DFT results

- GdNiSi (space group No. 62): r²SCAN G 59 GPa, Young's modulus of elasticity 149 GPa